Computed values

1. IrSnS4 [P2/m]: r²SCAN+D3(BJ)-ATM electronic density of states near the Fermi level (within about 0.2 eV) 0.455 states/eV per atom
2. TlCoCl3 [P63/mmc], spins up-down-up-down: PBEsol+SOC largest atomic spin magnetic moment 2.234 Bohr magnetons, maximum on-site orbital magnetic moment (absolute value) 0.301 Bohr magnetons, energy relative to the state initialized with parallel spins 112.9 meV per Co atom